First-principles data

| Formula | Space group | System | Method | Remark | Result |
|---|---|---|---|---|---|
| Ti4SiN2 | Cmcm | O substituting for N, 1 in 12 | r2SCAN+D3(BJ) | - | density of states within about 0.4 eV of the Fermi energy 0.493 states/eV per atom |
| Nb2Li6O7 | P-1 | - | MACE-MPA-0+D3(BJ) (machine-learned potential) | - | formation energy from the elements -2.4 eV atom⁻¹ |
| Sc3Te4 | C2/m | - | PET-MAD-S 1.6 (machine-learned potential) | - | bulk elastic modulus 48 GPa |
| Ga3PtSr | C2/c | Ga-site Li (5-fold site), 1 out of 18 | r2SCAN | - | density of states within about 0.4 eV of the Fermi energy 0.337 states/eV per atom |
| HfPtSe2Te2 | Cm | sheet, 3 layers | rVV10 | - | density of states within about 0.2 eV of the Fermi energy 0.235 states/eV per atom |
| Al9Ag2Ti | P4/mmm | neutral Al-site vacancy (site 2 of 4), relative to the pure elements, supercell of 48 atoms | OFR2 | doubtful: it includes the strain energy of another functional's geometry | defect formation enthalpy ΔH_f 0.4 eV |
| Nb2TiGe6 | C222 | neutral Ge-site vacancy (next to 5 Ge, 4 Nb and 1 Ti), relative to the pure elements, supercell of 36 atoms | LDA | doubtful: it includes the strain energy of another functional's geometry | defect formation enthalpy ΔH_f 2.4 eV |
| Pd2Ta3 | I4/mmm | - | LDA+SOC | doubtful: it includes the strain energy of another functional's geometry | formation energy from the elements -0.3 eV atom⁻¹ |
| K2NaInI4 | P2/m | - | PBEsol | - | calculated widest DOS gap near the Fermi level E_F 2.609 eV; calculated HOMO-LUMO energy gap ΔE_HL 2.609 eV |
| Ga2CuBa | Cmcm | (0 0 1) surface, 14.2 Å thick film | HSE06 | - | calculated E_g 0.0 eV |
| SnGa2Sr5 | Fmmm | neutral Sr-site vacancy (8-fold site), cell size N_atoms = 32 | r2SCAN | - | density of states within about 0.4 eV of the Fermi energy 0.670 states/eV per atom |
| HgCd2Mg2SeTe4 | C2 | - | r2SCAN | - | cell volume per atom 33 Å³/atom |
| MnNi2Ga3 | P4/mmm | (110) surface, 5.8 Å film | r2SCAN | - | γ_surf 1.2 J m⁻² |
| Na2TcI6 | R-3 | - | vdW-DF | - | density of states within about 0.4 eV of the Fermi energy 0.846 states/eV per atom |
| PtZr2Ge2 | P4/mbm | (1 0 0) surface, 6.5 Å thick film | BEEF-vdW | - | E_vac − E_CBM 3.7 eV |
| Hf2Fe2Ir4Co3NiGa4 | Fmm2 | - | PBEsol | - | average distance d_avg from Ni to the 13 nearest atoms 2.721 angstrom |
| CV2 | Pbcn | (001) surface, 7.5 Å film | r2SCAN | - | electron work function 3.3 eV |
| delafossite InAgO2 | R-3m | Ag-site Nb, 1 out of 7 | PBEsol+SOC | doubtful: the moment doesn't fit the electron count, so bands are partly filled on this k-mesh | net spin magnetic moment per cell 2.646 μB; maximum spin magnetic moment on a single atom 1.419 μB; largest orbital moment magnitude on any atom 0.016 μB |
| GaCoZr | P-62m | (10-10) surface, 19.8 Å thick film | vdW-DF-cx | - | electron work function 3.7 eV |
| Mg6SSe5 | C2/m | (010) surface, 17.2 Å film | r2SCAN | - | E_vac − E_CBM 3.4 eV |
| ZnCd4Se2Te3 | C2 | Te-site As (site 3 of 3), 1 out of 9 | LDA | doubtful: it includes the strain energy of another functional's geometry | substitutional energy 1.3 eV |
| AgPdSc2 | P4/mmm | (1 1 0) surface, 11.7 Å thick film | LDA | doubtful: it includes the strain energy of another functional's geometry | γ_surf 1.3 J m⁻² |
| CdMgCs2P2 | P-4m2 | neutral interstitial Cs, relative to the pure elements, supercell of 24 atoms | SevenNet-l3i5 (machine-learned potential) | - | defect formation enthalpy ΔH_f 1.9 eV |
| CoC4N2H8O4 | C2/m | freestanding sheet, thickness 1 layer | rVV10 | - | E_vac − E_CBM 4.3 eV |
| Al3Ga3N5As | P3m1 | neutral F interstitial, cell size N_atoms = 48 | r2SCAN | - | max. displacement of host atoms 0.118 angstrom |
| Zn4Pt4Sr3 | C2/m | Zn-site Cu (4-fold site), 1 out of 12 | r2SCAN | - | lattice parameter a 6.075 angstrom; lattice parameter b 25.92 angstrom; cell parameter along the c axis 4.301 angstrom; mean distance between the dopant and its 4 nearest neighbours 2.560 angstrom; ΔV/V (per-atom volumes) -0.444 % |
| Sr2NbO4 | I4/mmm | Zr substituting for Nb, 1 in 5 | SevenNet-0 (machine-learned potential) | - | substitutional energy -2.0 eV |
| SnBiSbTe4 | P2/m | sheet, 2 layers | HISS | - | E_vac − E_CBM 4.2 eV |
| GaFe5Ti4 | P4/mmm | (1 0 1) surface, 5.7 Å thick film | r2SCAN+rVV10 | doubtful | net magnetic moment μ 0.6 μB/atom |
| BeTlBr3 | C2/m | (001) surface, 10.8 Å film | GAM | - | IP 6.4 eV |
| Al3AuY3Si2 | P31m | neutral Au-site vacancy, cell size N_atoms = 54 | HSE06 | - | density of states within about 0.4 eV of the Fermi energy 0.338 states/eV per atom |
| Ta4WC5 | C2/m | - | PBEsol | - | formation energy from the elements -0.5 eV atom⁻¹ |